DFT results

HSE06+BSE predicts that SnSiO4 (I-4) (ε_[100] = -3.6%, uniaxial) has a binding energy of the lowest direct exciton of 1.496 eV, an energy of the lowest bright exciton of 4.201 eV and a refractive index at 589 nm with excitons of 1.711.

HSE06+BSE gives Cs2RbInF6 (R-3) a binding energy of the lowest direct exciton of 2.359 eV, an energy of the lowest bright exciton of 5.816 eV and a refractive index at 589 nm with excitons of 1.540.

HSE06+BSE gives KBrF2 (R-3m) a binding energy of the lowest direct exciton of 3.551 eV and an energy of the lowest bright exciton of 3.289 eV.

HSE06+BSE gives BeO (Pm-3n) a binding energy of the lowest direct exciton of 0.725 eV, an energy of the lowest bright exciton of 6.290 eV and a refractive index at 589 nm with excitons of 1.663. When BeO (bromellite (wurtzite type), P63mc) is measured, the refractive index is 1.719 (at 589 nm). When BeO (wurtzite, P63mc) is measured, the exciton binding energy is 175 meV.

G0W0+BSE gives CsNa2SbSeS3 (Cm) a binding energy of the lowest direct exciton of 1.190 eV, an energy of the lowest bright exciton of 3.456 eV and a refractive index at 589 nm with excitons of 2.044.

HSE06+BSE predicts that Cu2GaAlO4 (P-3m1) (at 12 GPa) has a binding energy of the lowest direct exciton of 0.380 eV, an energy of the lowest bright exciton of 3.575 eV and a refractive index at 589 nm with excitons of 2.495.

HSE06+BSE gives PNO (Cc) a binding energy of the lowest direct exciton of 1.687 eV, an energy of the lowest bright exciton of 5.793 eV and a refractive index at 589 nm with excitons of 1.824.

HSE06+BSE predicts that tetragonal SrC2 has a binding energy of the lowest direct exciton of 0.758 eV and a refractive index at 589 nm with excitons of 2.021.

G0W0+BSE predicts that Ba4Se2BrCl3 (Cm) has a binding energy of the lowest direct exciton of 0.627 eV and a refractive index at 589 nm with excitons of 2.031.

HSE06+BSE gives CdCN2 (R-3m) ((11-20) in-plane biaxial strain of +3%) a binding energy of the lowest direct exciton of 0.413 eV and a refractive index at 589 nm with excitons of 2.170.

HSE06+BSE gives ecandrewsite (ZnTiO3) a binding energy of the lowest direct exciton of 0.539 eV, an energy of the lowest bright exciton of 4.283 eV and a refractive index at 589 nm with excitons of 2.326.

HSE06+BSE gives K2H6SiO6 (R-3) a binding energy of the lowest direct exciton of 1.155 eV, an energy of the lowest bright exciton of 5.979 eV and a refractive index at 589 nm with excitons of 1.619.

HSE06+BSE predicts that CsSnGaCl6 (P312) has a binding energy of the lowest direct exciton of 1.257 eV, an energy of the lowest bright exciton of 2.752 eV and a refractive index at 589 nm with excitons of 1.999.

HSE06+BSE predicts that InNbO4 (Cmcm) has a binding energy of the lowest direct exciton of 0.913 eV, an energy of the lowest bright exciton of 4.473 eV and a refractive index at 589 nm with excitons of 1.978.

HSE06+BSE gives rock-salt CaO (Fm-3m) (-1.5% uniaxial strain along [110]) a binding energy of the lowest direct exciton of 0.466 eV, an energy of the lowest bright exciton of 5.109 eV and a refractive index at 589 nm with excitons of 2.011. In experiments on unstrained CaO (cubic, Fm-3m), the refractive index is 1.83 (at 589 nm, light microscopy).

G0W0+BSE gives AlB2N3 (Cmc21) a binding energy of the lowest direct exciton of 0.483 eV and a refractive index at 589 nm with excitons of 2.151.